Computed values

According to r2SCAN+U, Rb2NaUI6 in P2_1/c has an average Rb Bader charge of 0.85 e, an average Na Bader charge of 0.87 e, an average U Bader charge of 1.89 e and an average I Bader charge of -0.74 e.
According to r2SCAN meta-GGA, Au2InSn3 in Ibam has an average Au Bader charge of -0.98 e, an average In Bader charge of 0.43 e and an average Sn Bader charge of 0.51 e.
According to r2SCAN+U, Ga2VMoO6 in C2/c has an average Ga Bader charge of 1.95 e, an average V Bader charge of 1.96 e, an average Mo Bader charge of 1.97 e and an average O Bader charge of -1.30 e.
According to r2SCAN meta-GGA, Zr4NiZn in I422 has an average Zr Bader charge of 0.68 e, an average Ni Bader charge of -1.44 e and an average Zn Bader charge of -1.27 e.
At the r2SCAN+rVV10 level, KPb2LaBr8 in P2/m shows an average K Bader charge of 0.84 e, an average Pb Bader charge of 1.24 e, an average La Bader charge of 2.03 e and an average Br Bader charge of -0.67 e.
According to r2SCAN meta-GGA, Mg4AlB10 in P6/mmm has an average Mg Bader charge of 1.67 e, an average Al Bader charge of 2.37 e and an average B Bader charge of -0.91 e.
At the r2SCAN meta-GGA level, Sr2In2Ge3 in C2/m shows an average Sr Bader charge of 1.39 e, an average In Bader charge of 0.22 e and an average Ge Bader charge of -1.07 e.
According to r2SCAN+U, Sr4Ti4O11 in Amm2 has an average Sr Bader charge of 1.61 e, an average Ti Bader charge of 2.15 e and an average O Bader charge of -1.36 e.
According to r2SCAN meta-GGA, Rb2LiZnF6 in R-3m has an average Rb Bader charge of 0.91 e, an average Li Bader charge of 0.92 e, an average Zn Bader charge of 1.69 e and an average F Bader charge of -0.74 e.
According to r2SCAN+U, K3Ta2MoO9 in C2/m has an average K Bader charge of 0.84 e, an average Ta Bader charge of 3.01 e, an average Mo Bader charge of 2.70 e and an average O Bader charge of -1.25 e.
According to r2SCAN+rVV10, C12H12N4S2 in P-1 has an average C Bader charge of 0.23 e, an average H Bader charge of 0.21 e, an average N Bader charge of -1.32 e and an average S Bader charge of -0.01 e.
At the r2SCAN meta-GGA level, Ca2Pt2In3 in C2/m shows an average Ca Bader charge of 1.39 e, an average Pt Bader charge of -1.57 e and an average In Bader charge of 0.11 e.
At the r2SCAN meta-GGA level, Zr2Cu2Ag in P4/mbm shows an average Zr Bader charge of 1.56 e, an average Cu Bader charge of -1.15 e and an average Ag Bader charge of -0.83 e.
According to r2SCAN meta-GGA, SrNiRuAs2 in I-4m2 has an average Sr Bader charge of 1.42 e, an average Ni Bader charge of 0.06 e, an average Ru Bader charge of -0.19 e and an average As Bader charge of -0.65 e.
At the r2SCAN meta-GGA level, CuH in P63mc shows an average Cu Bader charge of 0.39 e and an average H Bader charge of -0.39 e.
At the r2SCAN+rVV10 level, Na2AgAcCl6 in R3 shows an average Na Bader charge of 0.88 e, an average Ag Bader charge of 0.65 e, an average Ac Bader charge of 2.26 e and an average Cl Bader charge of -0.78 e.
According to r2SCAN meta-GGA, Eu3O4Br in Cmcm has an average Eu Bader charge of 2.03 e, an average O Bader charge of -1.33 e and an average Br Bader charge of -0.79 e.
According to r2SCAN meta-GGA, CaAl2O4 in P2_1 has an average Ca Bader charge of 1.64 e, an average Al Bader charge of 2.56 e and an average O Bader charge of -1.69 e.
At the r2SCAN+rVV10 level, Ge2SeS in R3m shows an average Ge Bader charge of 0.73 e, an average Se Bader charge of -0.64 e and an average S Bader charge of -0.81 e.
According to r2SCAN meta-GGA, FrPd2F5 in Imma has an average Fr Bader charge of 0.96 e, an average Pd Bader charge of 1.21 e and an average F Bader charge of -0.68 e.
According to r2SCAN meta-GGA, Sc5SbS4 in Immm has an average Sc Bader charge of 1.62 e, an average Sb Bader charge of -1.62 e and an average S Bader charge of -1.62 e.
According to r2SCAN+U, CuCo2(AsO4)2 in P-1 has an average Cu Bader charge of 1.26 e, an average Co Bader charge of 1.46 e, an average As Bader charge of 2.82 e and an average O Bader charge of -1.23 e.
At the r2SCAN meta-GGA level, Sc3Ni4As4 in Pm shows an average Sc Bader charge of 1.58 e, an average Ni Bader charge of -0.22 e and an average As Bader charge of -0.97 e.
At the r2SCAN+rVV10 level, C13H23BN2 in P2_1 shows an average C Bader charge of 0.09 e, an average H Bader charge of -0.02 e, an average B Bader charge of 1.91 e and an average N Bader charge of -1.34 e.
At the r2SCAN meta-GGA level, YCo2Zn9 in I4_1/amd shows an average Y Bader charge of 1.69 e, an average Co Bader charge of -0.27 e and an average Zn Bader charge of -0.13 e.
At the r2SCAN meta-GGA level, Ba6AgIn2N in P2_1/c shows an average Ba Bader charge of 1.12 e, an average Ag Bader charge of -1.06 e, an average In Bader charge of -1.90 e and an average N Bader charge of -1.87 e.
According to r2SCAN meta-GGA, TlCuPS3 in P2_1/c has an average Tl Bader charge of 0.66 e, an average Cu Bader charge of 0.47 e, an average P Bader charge of 1.18 e and an average S Bader charge of -0.77 e.
At the r2SCAN meta-GGA level, Sr2Au7Sb in P-4m2 shows an average Sr Bader charge of 1.50 e, an average Au Bader charge of -0.47 e and an average Sb Bader charge of 0.30 e.
According to r2SCAN meta-GGA, Mg2Ni3Ga in R-3m has an average Mg Bader charge of 1.58 e, an average Ni Bader charge of -0.95 e and an average Ga Bader charge of -0.31 e.
At the r2SCAN meta-GGA level, La2RhZn3Ga4 in P-4m2 shows an average La Bader charge of 1.50 e, an average Rh Bader charge of -0.97 e, an average Zn Bader charge of -0.30 e and an average Ga Bader charge of -0.28 e.
According to r2SCAN meta-GGA, Y2Pd4In3 in Cmce has an average Y Bader charge of 1.73 e, an average Pd Bader charge of -1.00 e and an average In Bader charge of 0.18 e.
At the r2SCAN+U level, MgMn2(PO4)2 in P1 shows an average Mg Bader charge of 1.78 e, an average Mn Bader charge of 1.59 e, an average P Bader charge of 3.87 e and an average O Bader charge of -1.59 e.